Formula; Space group; Method; Energy of formation [eV per atom]
ordered LiIn0.5Ga0.5Te2; #82; r2SCAN+rVV10; -0.73
Ag7NiAl7SiTe16; P2; HSEsol; -0.39